DFT results

Calculations on P63/mmc Sm(0001) on P63mc GaN(10-10), fit 3 with r²SCAN+rVV10 yield a shortest film–substrate distance of 2.46 Å and an interface dipole potential of -0.602 eV.
With r²SCAN+rVV10, we obtain for the orthorhombic ScSi (010)/cubic CaO (100) interface a shortest film–substrate distance of 2.38 Å and an interface dipole potential of 2.08 eV.
Calculations on the fcc Al (111)/zinc-blende AlSb (111)B interface, fit 3 with r²SCAN+rVV10 yield a shortest film–substrate distance of 2.71 Å and an interface dipole potential of -1.00 eV.
Calculations on I4/mmm In(101) on P63/mmc BN(0001) with r²SCAN+rVV10 yield a shortest film–substrate distance of 3.72 Å and an interface dipole potential of 0.468 eV.
Calculations on the fcc Pt (111)/cubic CuI (110) interface with r²SCAN+rVV10 yield a shortest film–substrate distance of 2.48 Å and an interface dipole potential of 1.25 eV.
Calculations on Cmcm YSi(001) on Fm-3m NaCl(100), fit 2 with r²SCAN+rVV10 yield a shortest film–substrate distance of 2.82 Å and an interface dipole potential of 1.03 eV.
Calculations on the hexagonal NiSb (0001)/4H-CdBr$_{2}$ (0001) [4H polytype] interface with r²SCAN+rVV10 yield a shortest film–substrate distance of 2.32 Å and an interface dipole potential of 0.496 eV.
With r²SCAN+rVV10, we obtain for Pm-3m Sc3InN(111) on P63mc AlN(0001)A a shortest film–substrate distance of 2.02 Å and an interface dipole potential of -1.17 eV.